First-principles data

formula  space group  method  remark  alloy formation enthalpy from the P21/c parent compounds NaLa₂TaO₆ and NaLa₂TaS₆ [meV per atom]
Na₂La₄Ta₂S₁₁O  P1  BEEF-vdW  doubtful: it includes the strain energy of another functional's geometry  14.14